monoclinic zirconium dioxide [P2_1/c], substitutional gold on the zirconium site (AuZr), charge 0, spin 1/2, about C1 symmetry, nucleus: Zr with 7 O at 2.08 to 2.18 Å, 2.08 Å from the atom with the most spin; HSE06 (remark: this charge is never the stable one); quadrupolar coupling constant of ⁹¹Zr -41.5 MHz; EFG asymmetry parameter η 0.07; integrated spin magnetization in the atom's Voronoi volume -0.018 electrons; s-orbital spin population in the atom's PAW sphere -0.003 electrons; spin-up minus spin-down p occupation in the atom's PAW sphere -0.001 electrons; d-orbital spin population in the atom's PAW sphere -0.014 electrons